An O atom (bonded to 3 Zn; to 1 In and 3 Zn without the defect; 3.08 Å from the defect) at an O vacancy with one H 3.4 Å away (charge -1; as H on metal; the missing O was bonded to 1 Ga and 3 Zn; the metals nearest to the vacant site are Zn at 1.5 Å, Ga at 1.6 Å, Zn at 2.8 Å, Zn at 3.3 Å and Zn at 3.4 Å) in amorphous In-Ga-Zn-O (In:Ga:Zn = 1:1:2) was studied in DFT (r2SCAN) (remark: such values missed their lab check; a learned potential made the glass; metals trap two of the electrons, and in HSE06 such forms are almost never as stable as charge +1), where its ¹⁷O quadrupolar coupling constant C_Q equals 4.67 MHz and its asymmetry parameter η of the electric field gradient tensor equals 0.42.